Computed values

- an isolated pair of neutral Cr and In atoms, lowest electronic state found: scalar-relativistic r2SCAN highest occupied orbital energy (1.2 Å apart) -4.47 eV, highest occupied orbital energy (1.3 Å apart) -4.47 eV, highest occupied orbital energy (1.4 Å apart) -4.07 eV, highest occupied orbital energy (1.5 Å apart) -3.79 eV, highest occupied orbital energy (1.6 Å apart) -4.09 eV, highest occupied orbital energy (1.8 Å apart) -3.77 eV
- isolated Li⁰–Cr⁰ atom pair, most stable electronic state found: scalar-relativistic r2SCAN highest occupied orbital energy (0.07 Å apart) -4.02 eV, highest occupied orbital energy (0.1 Å apart) -4.37 eV, highest occupied orbital energy (0.125 Å apart) -3.69 eV, highest occupied orbital energy (0.15 Å apart) -3.18 eV, highest occupied orbital energy (0.2 Å apart) -2.70 eV, highest occupied orbital energy (0.25 Å apart) -2.53 eV
- isolated P⁰–Rb⁰ atom pair, most stable electronic state found: scalar-relativistic r2SCAN highest occupied orbital energy (0.5 Å apart) -3.57 eV, highest occupied orbital energy (0.6 Å apart) -4.36 eV, highest occupied orbital energy (0.7 Å apart) -4.30 eV, highest occupied orbital energy (0.8 Å apart) -3.98 eV, highest occupied orbital energy (0.9 Å apart) -3.77 eV, highest occupied orbital energy (1 Å apart) -3.77 eV
- isolated Kr⁰–Re⁰ atom pair, most stable electronic state found: scalar-relativistic r2SCAN highest occupied orbital energy (3.75 Å apart) -4.79 eV
- isolated Mn⁰–As⁰ atom pair, most stable electronic state found: scalar-relativistic r2SCAN highest occupied orbital energy (0.6 Å apart) -4.97 eV, highest occupied orbital energy (0.7 Å apart) -4.49 eV, highest occupied orbital energy (0.8 Å apart) -4.51 eV, highest occupied orbital energy (0.9 Å apart) -4.46 eV, highest occupied orbital energy (1 Å apart) -3.87 eV, highest occupied orbital energy (1.1 Å apart) -3.50 eV
- isolated Zr⁰–Re⁰ atom pair, most stable electronic state found: scalar-relativistic r2SCAN highest occupied orbital energy (1.4 Å apart) -3.20 eV, highest occupied orbital energy (1.5 Å apart) -3.45 eV, highest occupied orbital energy (1.6 Å apart) -3.75 eV, highest occupied orbital energy (1.8 Å apart) -3.53 eV, highest occupied orbital energy (2 Å apart) -3.78 eV
- an isolated pair of neutral Be and Pt atoms, lowest electronic state found: scalar-relativistic r2SCAN highest occupied orbital energy (1 Å apart) -4.24 eV, highest occupied orbital energy (1.1 Å apart) -5.24 eV, highest occupied orbital energy (1.2 Å apart) -6.08 eV, highest occupied orbital energy (1.3 Å apart) -5.97 eV, highest occupied orbital energy (1.4 Å apart) -5.69 eV, highest occupied orbital energy (1.5 Å apart) -5.46 eV
- isolated P⁰–Xe⁰ atom pair, most stable electronic state found: scalar-relativistic r2SCAN highest occupied orbital energy (3.25 Å apart) -6.00 eV, highest occupied orbital energy (3.5 Å apart) -6.29 eV, highest occupied orbital energy (3.75 Å apart) -6.48 eV
- an isolated pair of neutral Fe and Te atoms, lowest electronic state found: scalar-relativistic r2SCAN highest occupied orbital energy (0.7 Å apart) -4.74 eV, highest occupied orbital energy (0.8 Å apart) -5.23 eV, highest occupied orbital energy (0.9 Å apart) -6.28 eV, highest occupied orbital energy (1 Å apart) -5.27 eV, highest occupied orbital energy (1.1 Å apart) -5.33 eV, highest occupied orbital energy (1.2 Å apart) -4.81 eV
- an isolated pair of neutral B and Ne atoms, lowest electronic state found: scalar-relativistic r2SCAN highest occupied orbital energy (0.05 Å apart) -6.80 eV, highest occupied orbital energy (0.07 Å apart) -6.08 eV, highest occupied orbital energy (0.1 Å apart) -5.67 eV, highest occupied orbital energy (0.125 Å apart) -5.49 eV, highest occupied orbital energy (0.15 Å apart) -5.55 eV, highest occupied orbital energy (0.2 Å apart) -5.34 eV
- isolated Li⁰–Re⁰ atom pair, most stable electronic state found: scalar-relativistic r2SCAN highest occupied orbital energy (0.125 Å apart) -5.69 eV, highest occupied orbital energy (0.15 Å apart) -5.49 eV, highest occupied orbital energy (0.2 Å apart) -5.19 eV, highest occupied orbital energy (0.25 Å apart) -4.97 eV, highest occupied orbital energy (0.3 Å apart) -6.20 eV, highest occupied orbital energy (0.35 Å apart) -6.29 eV
- isolated Ne⁰–Rh⁰ atom pair, most stable electronic state found: scalar-relativistic r2SCAN highest occupied orbital energy (1.1 Å apart) -4.21 eV, highest occupied orbital energy (1.2 Å apart) -4.56 eV, highest occupied orbital energy (1.3 Å apart) -4.48 eV, highest occupied orbital energy (1.4 Å apart) -3.67 eV, highest occupied orbital energy (1.5 Å apart) -3.42 eV, highest occupied orbital energy (1.6 Å apart) -4.05 eV
- an isolated pair of neutral Hg atoms, lowest electronic state found: scalar-relativistic r2SCAN highest occupied orbital energy (2.8 Å apart) -5.93 eV, highest occupied orbital energy (3 Å apart) -6.12 eV
- isolated Kr⁰–Te⁰ atom pair, most stable electronic state found: scalar-relativistic r2SCAN highest occupied orbital energy (3.5 Å apart) -5.41 eV, highest occupied orbital energy (3.75 Å apart) -5.45 eV
- an isolated pair of neutral H and Pd atoms, lowest electronic state found: scalar-relativistic r2SCAN highest occupied orbital energy (0.6 Å apart) -5.00 eV, highest occupied orbital energy (0.7 Å apart) -5.04 eV, highest occupied orbital energy (0.8 Å apart) -5.07 eV, highest occupied orbital energy (0.9 Å apart) -5.10 eV, highest occupied orbital energy (1 Å apart) -5.13 eV, highest occupied orbital energy (1.1 Å apart) -5.17 eV
- isolated Cl⁰–Ta⁰ atom pair, most stable electronic state found: scalar-relativistic r2SCAN highest occupied orbital energy (0.7 Å apart) -3.76 eV, highest occupied orbital energy (0.8 Å apart) -4.27 eV, highest occupied orbital energy (0.9 Å apart) -4.39 eV, highest occupied orbital energy (1 Å apart) -4.08 eV, highest occupied orbital energy (1.1 Å apart) -4.18 eV, highest occupied orbital energy (1.2 Å apart) -4.67 eV
- isolated Rh⁰–Pb⁰ atom pair, most stable electronic state found: scalar-relativistic r2SCAN highest occupied orbital energy (0.4 Å apart) -5.16 eV, highest occupied orbital energy (0.45 Å apart) -4.65 eV, highest occupied orbital energy (0.5 Å apart) -5.15 eV, highest occupied orbital energy (0.6 Å apart) -3.49 eV, highest occupied orbital energy (0.7 Å apart) -2.40 eV, highest occupied orbital energy (0.8 Å apart) -3.23 eV
- isolated C⁰–Co⁰ atom pair, most stable electronic state found: scalar-relativistic r2SCAN highest occupied orbital energy (0.1 Å apart) -5.54 eV, highest occupied orbital energy (0.125 Å apart) -5.46 eV, highest occupied orbital energy (0.15 Å apart) -5.35 eV, highest occupied orbital energy (0.2 Å apart) -5.00 eV, highest occupied orbital energy (0.25 Å apart) -4.55 eV, highest occupied orbital energy (0.3 Å apart) -4.60 eV
- isolated Ga⁰–Cd⁰ atom pair, most stable electronic state found: scalar-relativistic r2SCAN highest occupied orbital energy (1.3 Å apart) -5.05 eV, highest occupied orbital energy (1.4 Å apart) -4.87 eV, highest occupied orbital energy (1.5 Å apart) -4.64 eV, highest occupied orbital energy (1.6 Å apart) -4.49 eV, highest occupied orbital energy (1.8 Å apart) -4.23 eV, highest occupied orbital energy (2 Å apart) -4.01 eV
- an isolated pair of neutral Al and Sr atoms, lowest electronic state found: scalar-relativistic r2SCAN highest occupied orbital energy (1.8 Å apart) -2.50 eV, highest occupied orbital energy (2 Å apart) -3.20 eV, highest occupied orbital energy (2.2 Å apart) -3.32 eV, highest occupied orbital energy (2.4 Å apart) -3.49 eV, highest occupied orbital energy (2.6 Å apart) -3.42 eV, highest occupied orbital energy (2.8 Å apart) -3.23 eV
- isolated Re⁰–Pb⁰ atom pair, most stable electronic state found: scalar-relativistic r2SCAN highest occupied orbital energy (1.6 Å apart) -4.47 eV, highest occupied orbital energy (1.8 Å apart) -4.59 eV, highest occupied orbital energy (2 Å apart) -4.69 eV, highest occupied orbital energy (2.2 Å apart) -4.94 eV, highest occupied orbital energy (2.4 Å apart) -4.83 eV
- isolated Sr⁰–Ba⁰ atom pair, most stable electronic state found: scalar-relativistic r2SCAN highest occupied orbital energy (1.4 Å apart) -2.96 eV, highest occupied orbital energy (1.5 Å apart) -2.92 eV, highest occupied orbital energy (1.6 Å apart) -2.45 eV, highest occupied orbital energy (1.8 Å apart) -2.39 eV, highest occupied orbital energy (2 Å apart) -2.45 eV, highest occupied orbital energy (2.2 Å apart) -2.54 eV
- isolated Ge⁰–In⁰ atom pair, most stable electronic state found: scalar-relativistic r2SCAN highest occupied orbital energy (0.3 Å apart) -5.60 eV, highest occupied orbital energy (0.35 Å apart) -2.53 eV, highest occupied orbital energy (0.4 Å apart) -4.60 eV, highest occupied orbital energy (0.5 Å apart) -2.32 eV, highest occupied orbital energy (0.6 Å apart) -2.33 eV, highest occupied orbital energy (0.7 Å apart) -1.68 eV
- isolated Mg⁰–Ag⁰ atom pair, most stable electronic state found: scalar-relativistic r2SCAN highest occupied orbital energy (1.1 Å apart) -3.55 eV, highest occupied orbital energy (1.2 Å apart) -3.55 eV, highest occupied orbital energy (1.3 Å apart) -3.56 eV, highest occupied orbital energy (1.4 Å apart) -3.59 eV, highest occupied orbital energy (1.5 Å apart) -3.63 eV, highest occupied orbital energy (1.6 Å apart) -3.67 eV
- isolated P⁰–I⁰ atom pair, most stable electronic state found: scalar-relativistic r2SCAN highest occupied orbital energy (0.6 Å apart) -3.21 eV, highest occupied orbital energy (0.7 Å apart) -3.68 eV, highest occupied orbital energy (0.8 Å apart) -3.68 eV, highest occupied orbital energy (0.9 Å apart) -3.64 eV, highest occupied orbital energy (1 Å apart) -3.64 eV, highest occupied orbital energy (1.1 Å apart) -3.68 eV
- isolated I⁰–Hf⁰ atom pair, most stable electronic state found: scalar-relativistic r2SCAN highest occupied orbital energy (1.5 Å apart) -3.71 eV, highest occupied orbital energy (1.6 Å apart) -3.25 eV, highest occupied orbital energy (1.8 Å apart) -3.34 eV, highest occupied orbital energy (2 Å apart) -3.42 eV, highest occupied orbital energy (2.2 Å apart) -3.71 eV, highest occupied orbital energy (2.4 Å apart) -4.06 eV
- isolated Sr⁰–Hf⁰ atom pair, most stable electronic state found: scalar-relativistic r2SCAN highest occupied orbital energy (1.4 Å apart) -3.66 eV, highest occupied orbital energy (1.5 Å apart) -3.16 eV, highest occupied orbital energy (1.6 Å apart) -2.81 eV, highest occupied orbital energy (1.8 Å apart) -2.45 eV, highest occupied orbital energy (2 Å apart) -2.85 eV, highest occupied orbital energy (2.2 Å apart) -2.85 eV
- isolated Ni⁰–Sr⁰ atom pair, most stable electronic state found: scalar-relativistic r2SCAN highest occupied orbital energy (0.25 Å apart) -3.69 eV, highest occupied orbital energy (0.3 Å apart) -4.37 eV, highest occupied orbital energy (0.35 Å apart) -5.10 eV, highest occupied orbital energy (0.4 Å apart) -5.32 eV, highest occupied orbital energy (0.45 Å apart) -3.76 eV, highest occupied orbital energy (0.5 Å apart) -3.86 eV
- an isolated pair of neutral He and Se atoms, lowest electronic state found: scalar-relativistic r2SCAN highest occupied orbital energy (0.07 Å apart) -9.30 eV, highest occupied orbital energy (0.1 Å apart) -9.23 eV, highest occupied orbital energy (0.125 Å apart) -9.13 eV, highest occupied orbital energy (0.15 Å apart) -9.01 eV, highest occupied orbital energy (0.2 Å apart) -8.85 eV, highest occupied orbital energy (0.25 Å apart) -8.79 eV
- isolated Al⁰–Ir⁰ atom pair, most stable electronic state found: scalar-relativistic r2SCAN highest occupied orbital energy (0.25 Å apart) -3.95 eV, highest occupied orbital energy (0.3 Å apart) -3.00 eV, highest occupied orbital energy (0.35 Å apart) -4.08 eV, highest occupied orbital energy (0.4 Å apart) -3.44 eV, highest occupied orbital energy (0.45 Å apart) -4.85 eV, highest occupied orbital energy (0.5 Å apart) -5.00 eV
- an isolated pair of neutral Mg and Cu atoms, lowest electronic state found: scalar-relativistic r2SCAN highest occupied orbital energy (1.6 Å apart) -3.75 eV, highest occupied orbital energy (1.8 Å apart) -3.85 eV, highest occupied orbital energy (2 Å apart) -3.95 eV, highest occupied orbital energy (2.2 Å apart) -4.05 eV
- isolated Ne⁰–Co⁰ atom pair, most stable electronic state found: scalar-relativistic r2SCAN highest occupied orbital energy (1.6 Å apart) -4.21 eV, highest occupied orbital energy (1.8 Å apart) -4.31 eV, highest occupied orbital energy (2 Å apart) -4.20 eV, highest occupied orbital energy (2.2 Å apart) -4.15 eV, highest occupied orbital energy (2.4 Å apart) -4.14 eV, highest occupied orbital energy (2.6 Å apart) -4.15 eV